DFT results

| Compound | Case | Functional | Remark | Fermi level, counted upwards from the conduction band minimum, at which the ion takes two electrons and parts into a neutral O vacancy and a distant ion (charge +1) [eV] |
|---|---|---|---|---|
| F_O in amorphous In-Ga-Zn-O (In:Ga:Zn = 2:3:1) | site: O, original bonds: O–Ga 1.84 Å, O–Ga 1.85 Å, O–In 2.16 Å | HSE06 | a learned potential made the glass; not checked against measurements; one site in one model | 0.43 |
| Cl on O's site in amorphous InGaZnO4 | at an O site originally bonded to Ga at 1.90 Å, Zn at 2.13 Å, In at 2.18 Å, In at 2.25 Å | DD-PBE0 | a learned potential made the glass; not checked against measurements; one site in one model; includes a lasting rearrangement of the glass | 0.31 |